Calculated properties

With r2SCAN molecular dynamics, we obtain for one impact of a neutral 5 eV Ar atom on graphite(0001) surface (impact at 60° to the surface normal on a slab at 0 K, incoming line at perpendicular distances of 1.79 and 1.37 Å from two uppermost C atoms, depth positive below the highest host atom and negative above) (remark: the total energy wasn't well conserved; one trajectory, not a mean) an E_k(projectile) at t = 1.3 fs of 5.03 eV, an E_k(projectile) at t = 15.6 fs of 4.99 eV, an E_k(projectile) at t = 28.6 fs of 4.82 eV, an E_k(projectile) at t = 41.6 fs of 4.46 eV, an E_k(projectile) at t = 57.2 fs of 3.80 eV and an E_k(projectile) at t = 59.8 fs of 3.71 eV.

With r2SCAN molecular dynamics, we obtain for one impact of a neutral 5 eV F atom on clean (110) surface of tungsten (impact along the surface normal, target point offset 0.1 Å from the highest W, initial lateral distances 0.10 Å to top W and 1.48 Å to subsurface W (2.1 Å deep), substrate temperature 0 K, depths referenced to the highest host atom, positive inward) (remark: the total energy wasn't well conserved; one trajectory, not a mean) an E_k(projectile) at t = 1.1 fs of 6.87 eV, an E_k(projectile) at t = 8.3 fs of 8.34 eV, an E_k(projectile) at t = 14.9 fs of 9.29 eV, an E_k(projectile) at t = 21.4 fs of 0.12 eV, an E_k(projectile) at t = 26.1 fs of 6.07 eV and an E_k(projectile) at t = 33.5 fs of 6.90 eV.

Calculations on one impact of a neutral 6.8 eV Xe atom on clean (111) surface of platinum (impact at 30° to the surface normal on a slab at 0 K, incoming line at perpendicular distances of 1.27 and 1.59 Å from two uppermost Pt atoms, depth positive below the highest host atom and negative above) with r2SCAN molecular dynamics (remark: one trajectory, not a mean) yield an E_k(projectile) at t = 120.9 fs of 1.86 eV, an E_k(projectile) at t = 156.9 fs of 2.15 eV, an E_k(projectile) at t = 192.9 fs of 2.48 eV, an E_k(projectile) at t = 228.9 fs of 2.54 eV, an E_k(projectile) at t = 300.9 fs of 2.47 eV and an E_k(projectile) at t = 336.9 fs of 2.43 eV.

Calculations on one impact of a neutral 15 eV Ar atom on Cl-terminated Si(100)-(2×1) (one Cl per dimer atom) (incident along the normal, aimed at a point 0.1 Å from the middle of the widest gap between the top atoms, on a line that passes 1.90 Å from Si 1.2 Å below the top and 0.15 Å from Si 2.5 Å below the top, slab at 0 K, at the moment of the greatest force on the projectile) with r2SCAN molecular dynamics (remark: the total energy wasn't well conserved; one trajectory, not a mean) yield a kinetic energy of the projectile of 3.28 eV.

Calculations on one impact of a neutral 15 eV Ar atom on fluorinated m-HfO2(-111) slab with F coverage of 18.3 nm⁻² (incident along the normal, aimed at a point 0.1 Å from the middle of the widest gap between the top atoms, on a line that passes 1.73 Å from F 1.0 Å above the top and 1.85 Å from F 0.3 Å above the top, slab at 0 K, depths below the host's highest atom, negative above it) with r2SCAN molecular dynamics (remark: the total energy wasn't well conserved; one trajectory, not a mean) yield an E_k(projectile) at t = 1.3 fs of 15.03 eV, an E_k(projectile) at t = 8.9 fs of 15.02 eV, an E_k(projectile) at t = 16.6 fs of 14.65 eV, an E_k(projectile) at t = 24.5 fs of 12.85 eV, an E_k(projectile) at t = 33.5 fs of 5.88 eV and an E_k(projectile) at t = 37.7 fs of 1.96 eV.